Compound & Space group & Case & experiment & Method & Remark & Result \\
\hline
PAsO$_{4}$ & No. 62 & -3% (100) biaxial strain, out-of-plane dimension fixed & - & r2SCAN+D3(BJ) & doubtful & average electron effective mass 1.20 m_0 \\
V3TaNb2C6 & P-6 & +3.6% shear strain between [11-20] and [1-100] & - & MACE-MPA-0 (machine-learned potential) & - & total energy per atom referenced to zero strain 2.072 meV atom⁻¹; shear stress τ 1.574 GPa \\
Li6CS & P-6m2 & - & - & PBE & without LO-TO splitting & highest-frequency Γ mode without LO–TO splitting 531 1/cm \\
KGe$_{2}$Br$_{5}$ & No. 140 & - & - & r2SCAN & - & ρ 3.916 g/cm3; average distance from each atom to its closest neighbor 2.679 angstrom; a-axis lattice constant 8.344 angstrom; lattice constant c 14.22 angstrom; avg. NN distance at the Ge site (8 neighbors) 3.185 angstrom \\
Ga$_{4}$AlIn$_{3}$P$_{8}$ & No. 160 & - & - & PBE & - & ΔH$_{f}$ -0.36 eV/atom \\
3C-SiC & - & -2.4% strain applied along the [001] axis & unstrained SiC (3C, F-43m): smallest direct gap = 6.0 eV (298 K) & LDA & - & calculated minimum direct band gap 4.481 eV \\
ZnPb$_{2}$O$_{3}$ & - & 2D form & - & LDA & - & ionization potential 4.25 eV \\
Hg₄SSeTe₂ & P3m1, No. 156 & - & - & MACE-MPA-0 (machine-learned potential) & - & bulk modulus K 38 GPa \\